We ran ωB97M-V/SMD//B3LYP-D4 on the aqueous etching reaction in which HF acts with H3PO4 to split the Si–N bond of Si(NHSiH3)2(NH2)-NH2 (a model cluster for Si3N4) (3 further explicit waters, etchant at 1 mol/L, its parts already together, associative path) (remark: this method missed its lab check; ωB97M-V's Si-N barriers are far below those from measured etch rates) and found that its ΔG‡(25 °C, largest rise from reactants or any earlier minimum) is 37.4 kJ/mol and its log10 of the Eyring rate constant per bond (s⁻¹) at 25 °C and 1 M preassociated etchant is 6.2.
When IrSi thermal ALD (IrCp(CO)2 → SiH2I2) on IrSi(011) (Si-terminated, b < a < c) (doses: 10 Pa for 2 s then 100 Pa for 10 s, with 5 s purges) is calculated with a mean-field microkinetic model on r²SCAN+rVV10//rev-vdW-DF2 (worse than guessing on published processes) (remark: this model missed its lab check; growth from the precursor alone may be false; the precursor already loosens a ligand as it lands; the model has no sink for the precursor's carbon, so any that stays limits growth; some by-products' volatility is assumed; no growth of IrSi; that may be false, as this functional puts deposition too far uphill), the net GPC (Ir, 200 °C) is 0.00 atoms/nm² and the net GPC (Si, 200 °C) is 0.00 atoms/nm².
When an As-on-Ga antisite in CuAu-I ordered InGaAs2 in P-4m2 (net spin 0 μB at charge +2 and 1 μB at charge +1) is calculated with HSE06 (remark: such barriers missed their lab check, and real ones can be far lower), the classical barrier to electron trapping by the defect in charge state +2, from configuration-coordinate curves is 0.05 eV, the Marcus activation energy for electron capture by the defect in charge state +2 is 0.05 eV, the classical hole capture barrier at charge +1 from the configuration coordinate diagram is 0.02 eV and the ΔEb for h⁺ capture (Marcus), initial charge state +1 is 0.02 eV.
When the gas-phase ligand exchange Cu(dmap)2 + AlCl3 → Cu(dmap)Cl + Al(dmap)Cl2 (dmap: 1-dimethylamino-2-propoxide) is calculated with ωB97X-D3(BJ), the length of the first reactant's copper–oxygen bond undergoing reaction is 1.88 Å, the Mayer bond order of the reacting Cu-O bond in the first reactant is 1.17, the Hirshfeld charge of Cu in the first reactant is 0.57 e, the d(Al–Cl) of the reacting bond in the second reactant is 2.07 Å, the Mayer bond order of the second reactant's reacting aluminum–chlorine bond is 1.27 and the q_Hirshfeld(Al) in reactant 2 is 0.54 e.
We ran r2SCAN on wurtzite AlN alloyed with Be and Si at 16.7% and 16.7% of the cation sites, respectively (stress-free, one quasi-random Al32Be8Si8N48 cell, lowest unconstrained path found for polarization reversal in 48 formula units) (remark: not checked against measurements) and found that its energy barrier to polarisation reversal, ΔEb is 75.9 meV per formula unit.
We ran HSE06 on substitutional vanadium on the Al site in corundum (aluminium oxide) (net spin 2 μB at charge 0 and 3 μB at charge -1) (remark: such energies were too low in their lab check) and found that its vertical emission energy for radiative electron capture at charge state 0 is 1.87 eV, its vertical photoionization energy for electron emission from charge state -1 is 4.19 eV, its vertical emission energy for radiative hole capture at charge state -1 is 3.93 eV and its vertical photoionisation energy for hole release from charge state 0 is 6.25 eV.
When wurtzite ZnS with Cd on 16.7% of the cation sites (stress-free, one quasi-random Zn40Cd8S48 cell) is calculated with PBEsol (remark: not checked against measurements), the longitudinal acoustic velocity along c (open circuit) is 5.62 km/s.
We ran LDA on r²SCAN+rVV10 geometries on a shorted capacitor of tetragonal (P4mm) KNbO3 (001) between Co-ended CoAl(001) electrodes (16 cation planes thick, ending in NbO2 below and KO above, CsCl-type CoAl strained to fit the film, abrupt single-domain model, polarized toward the top interface, reached by spontaneous reversal from the opposite polarity) (remark: not checked against measurements; sensitive to the k-mesh; carriers spilled into the film in r2SCAN+rVV10, so barriers and fields reflect a pinned band edge, not the interface) and found that its out-of-plane electric field in the film (negative when opposite to the polarization) is -1.5 MV/cm.
We ran RPBE on rescaled r²SCAN geometries on a free-standing 1.11 nm thick (0001) film of MoP in P-6m2 (7 atomic layers, both faces Mo-terminated, with 5.5 Cl atoms/nm² adsorbed in an ordered layer on the top face) (remark: this method missed its lab check on elements' work functions) and found that its work function Φ averaged over both faces is 4.12 eV.
We ran r²SCAN on r²SCAN+rVV10 geometries on an F atom (bonded to Mo; one of 2 alike) of intact adsorbed MoF6 on bare MgO(100) surface (coverage 0.71 per nm²) (remark: a bond of the surface opens) and found that its ground-state Bader charge of F is -0.53 e.
We ran CCSD(T)//ωB97X-D3(BJ) on the gas-phase dissociation C5Me5H → C5Me5 + H (parent molecule: pentamethylcyclopentadiene) (remark: not checked against measurements) and found that its BDE(0 K) is 3.38 eV.
When Ru(acac)2(CO)2 adsorbed on Al-terminated RuAl(100) precovered with 4.3 C2H5 per nm² (1.61 nm² cell, acac: acetylacetonate) is calculated with RPBE//rev-vdW-DF2 (remark: the same calculation in rev-vdW-DF2 missed its lab check on clean surfaces; it binds differently on the clean surface), the weakening of adsorption relative to the clean surface (positive if weaker) is 5.03 eV.
We ran PBEsol at r²SCAN's lattice on substitutional Al on the Ga site adjacent to a N interstitial in gallium(III) nitride (charge 0, C1 symmetry, local vibrational mode: the 3rd highest of 6, in a phonon gap) (remark: its lab check passed, but had no case like this) and found that its harmonic vibrational wavenumber is 453 cm⁻¹.
We ran LAK on r²SCAN geometries on an O atom (bonded to 3 Ga; 3.05 Å from the defect) at an O vacancy holding two H (charge +2; as one H on metal and a hydroxyl; the missing O was bonded to 1 In, 2 Ga and 1 Zn; nearest metals Ga at 1.8 Å, Ga at 2.3 Å, In at 2.4 Å, Zn at 2.8 Å and Ga at 3.4 Å) in amorphous InGaZnO_x (In/Ga/Zn molar ratio 2/3/1) (remark: such values missed their lab check; a learned potential made the glass) and found that its ¹⁷O quadrupolar coupling constant C_Q is 5.53 MHz.
When the reaction AlMe2* → AlMe* + Me* (further dissociation; following AlMe3 → AlMe2* + Me*; the grafted Al is bonded to four Ta of the surface) on clean (110) surface of Ta (1.23 nm² cell) is calculated with r²SCAN+rVV10 (remark: the initial surface has a lower form), the zero-point vibrational contribution to the energy of reaction is -0.02 eV.
When a short-circuited W(110)/ZrO2(001)/W(110) capacitor with a polar Pca2_1 film (8 cation planes thick, bcc W strained to fit the film, abrupt single-domain model, polarization counted from cubic fluorite, with 1/2 O added for each outermost cation at its top interface) is calculated with LDA on r²SCAN+rVV10 geometries (remark: not checked against measurements), the polarisation-induced change in mean electron barrier Δφn (both interfaces, up state minus down state) is -0.28 eV and the energy difference between the two polarisation directions (upward minus downward) is -0.08 J/m².
We ran r2SCAN on a single Y impurity atom in glassy SiO2 with 1 OH group to 6 Si (charge +2, mean over cells' lowest sites) (remark: the glass is a bond-switching model) and found that its net atomic charge of Y from Bader analysis is 1.96 e and its total magnetisation is 1 Bohr magnetons.
When Si at an interstitial site in c-boron nitride is calculated with HSE06 (remark: a lower state may be missing; the guest may have taken a host atom's site; this method missed its lab check on levels), the emission bandwidth at room temperature for hole capture by a center of charge 0 is 0.81 eV.
We ran ωB97M-V/SMD//B3LYP-D4 on the aqueous oxidation of the Si-H bond of Si(SiH3)3-H (a cluster model of silicon) by H2O2 (no further explicit waters, etchant at 1 mol/L, one-step oxidation) (remark: this method missed its lab check; a closed shell was kept, though an open one is lower; probably too high, as this functional overestimates saddles with a long O-O bond) and found that its activation Gibbs energy ΔG‡ with respect to separated reactants, Si–O and H–O bonds forming, Si–H and O–O bonds breaking, H transfer, 25 °C is 185.0 kJ/mol.
We ran DD-RSH-CAM on substitutional Sn on the Se site in cristobalite-like germanium diselenide in I-42d and found that its nearest-neighbour Sn–Se distance, charge state +4 is 2.80 Å and its Sn off-site displacement, q = +4 is 1.56 Å.
When a free-standing (001) slab, 1.07 nm thick, of orthorhombic titanium disilicide in Fddd (with a the shortest axis and c the longest, 5 atomic layers, with 5.1 Cl atoms/nm² adsorbed in an ordered layer on the top face) is calculated with RPBE on rescaled r²SCAN geometries, the electronic density of states D(EF) per atom of the conducting material is 0.351 states/(eV atom).
When Os migration by the vacancy mechanism in ZrC in Fm-3m (on C's site, paired with a vacancy of C) is calculated with PBEsol on r²SCAN geometries (remark: not checked against measurements), the binding energy of the solute–vacancy pair (positive values mean binding) is 0.67 eV.
We ran PBEsol on diffusion of the interstitial H along the Σ5 (310)[001] symmetric tilt grain boundary in L12 Al3Sc (remark: not checked against measurements) and found that its ΔEm ([001]) is 0.32 eV, its ΔEm ([1-30]) is 0.78 eV, its lowest-direction migration energy relative to bulk is 0.12 eV and its migration barrier in the easiest direction minus the bulk's, plus the segregation energy is -0.59 eV.
We ran r²SCAN ΔSCF on r²SCAN+rVV10 geometries on an O atom (in a molecule with no bond to the surface; bonded to C and Ni; one of 4 alike) of intact adsorbed Ni(acac)2 on (101) face of alpha-cristobalite SiO2 carrying 4.9 hydroxyls per square nanometre as single silanols (coverage 0.61 per nm²) (remark: its lab check passed, but had no case like this) and found that its O 1s BE (vs. E_vac of the adsorbate-free surface, one-point calibration to experiment) is 537.93 eV, its ΔBE(O 1s) vs. the substrate peak is -0.04 eV, its initial-state O 1s chemical shift referenced to the substrate signal is 0.83 eV and its O 1s core-level shift from the substrate line (final-state part only) is -0.87 eV.